Calculated properties

## AmI2·2H2O (space group #15)
DFT (r2SCAN) results
electrons per atom (filled shells, H 1s): 0.4
band centre from the valence band top (filled shells, H 1s): -10.76 eV
electrons per atom (filled shells, I 5p): 5.4
band centre from the valence band top (filled shells, I 5p): -3.66 eV

## Li3Tl2 (space group R-3m)
DFT (r2SCAN) results
mean Bader charge (Li): 0.86 e
mean Bader charge (Tl): -1.29 e